Calculated properties

Task: estimate the HSE06+D3(BJ) result for an O vacancy with added 2 H near the interface of amorphous HfO2 on monolayer WSe2 (2.0 Å into the amorphous HfO2 from interface 1) (remark: one site in one model; shallow levels aren't counted; the passivant doesn't stay bonded at the defect; a nearby site is lower; a lower state of another sort isn't counted).
Answer: stable charge with the Fermi level at the VBM of monolayer WSe2 4 e and stable charge with the Fermi level at the CBM of monolayer WSe2 0.00 e